Simulation summary

Compound	Case	Functional	Remark	Result
low-cristobalite SiO2(101) carrying 4.9 single (non-geminal) silanols per nm²	reaction aniline → NHPh* + H* (by N-H scission, opening one of the surface's Si-O bonds), 1.63 nm² of surface per supercell	rev-vdW-DF2//r2SCAN+rVV10	r2SCAN+rVV10 missed its lab check on barriers	E_a from the adsorbed state 2.07 eV; transition-state level, with the zero of energy at the separated reactants 1.29 eV
hydrogen-terminated Si(001)-2×1 surface, in-plane strain +3.0% (positive = tensile)	reaction Ge2H6(g) + H* → GeH3* + GeH4(g) (exchange with a surface group; the molecule's Ge atom gives one of its own H atoms to the leaving group, and takes the surface's) at a surface Si atom, slab model with a 2.51 nm² lateral cell	HSE06-D3(BJ)//r2SCAN+rVV10	not checked against measurements	activation barrier from the adsorbed state 1.72 eV; ΔE‡ measured from the infinitely separated reactants 1.15 eV; activation energy of the reverse reaction starting from the adsorbed products 1.64 eV; overall energy barrier including desorption (largest rise from any state to a later one) 1.72 eV